Formula  Space group  Functional  Result
Ag1 F6 Ni2  P21/c  r2SCAN+rVV10  largest altermagnetic splitting 0.16 eV; mean altermagnetic splitting 0.022 eV; lead of the best altermagnetic order over the best other 5.3 meV per magnetic atom
Mn1 O3 Se1  Pnma  r2SCAN+rVV10  largest altermagnetic splitting 0.05 eV; mean altermagnetic splitting 0.010 eV; lead of the best altermagnetic order over the best other 5.1 meV per magnetic atom
Cl6 Co2 Cr1  Pnnm  r2SCAN+U+rVV10  largest altermagnetic splitting 0.27 eV; mean altermagnetic splitting 0.114 eV
Cr1 O2 S1 Y1  Imma  r²SCAN  largest altermagnetic splitting 0.93 eV; mean altermagnetic splitting 0.111 eV; lead of the best altermagnetic order over the best other 2.9 meV per magnetic atom
F2 Ni1 O2 Ti1  I41md  r2SCAN+U  largest altermagnetic splitting 0.32 eV; mean altermagnetic splitting 0.093 eV; lead of the best altermagnetic order over the best other 1.2 meV per magnetic atom
Cu2 F5 Rb1  C2/c  r²SCAN  largest altermagnetic splitting 0.22 eV; mean altermagnetic splitting 0.048 eV; lead of the best altermagnetic order over the best other 4.9 meV per magnetic atom
CsAgFeF6  C2/c  r²SCAN  largest altermagnetic splitting 0.20 eV; mean altermagnetic splitting 0.040 eV; lead of the best altermagnetic order over the best other 45.8 meV per magnetic atom
FeOCl  Pmn21  r2SCAN+U  largest altermagnetic splitting 0.04 eV; mean altermagnetic splitting 0.007 eV; lead of the best altermagnetic order over the best other 0.3 meV per magnetic atom
Cl1 F3 Mo1 Na1  Cc  r²SCAN  largest altermagnetic splitting 0.07 eV; mean altermagnetic splitting 0.016 eV; lead of the best altermagnetic order over the best other 2.4 meV per magnetic atom
K1 Ni1 O2  Ima2  r2SCAN+U  largest altermagnetic splitting 0.38 eV; mean altermagnetic splitting 0.048 eV; lead of the best altermagnetic order over the best other 62.6 meV per magnetic atom
CaCoF5  C2/c  r2SCAN+U  largest altermagnetic splitting 0.18 eV; mean altermagnetic splitting 0.026 eV; lead of the best altermagnetic order over the best other -0.5 meV per magnetic atom